HSE predicts that Ga3N2P (R32, no. 155) has a theoretical direct band gap of 2.953 eV.

r²SCAN0 predicts that CdZn5SSe5 (P3m1) (-1.6% uniaxial strain along [11-20]) has a theoretical direct band gap of 3.250 eV.